According to Stillinger-Weber (force field), trigonal ZnHg$_{3}$S$_{2}$Te$_{2}$ (No. 156) (remark: doubtful: the cell and its end members may not have kept one structure) has an enthalpy of mixing ΔH$_{mix}$ from the P3m1 end members Zn$_{2}$STe and Hg$_{2}$STe of -4.101 meV/atom.
At the PBEsol level, trigonal ZnHgSTe (No. 156) (remark: doubtful: the cell and its end members may not have kept one structure) shows an enthalpy of mixing ΔH$_{mix}$ from the P3m1 end members Zn$_{2}$STe and Hg$_{2}$STe of -6.336 meV/atom.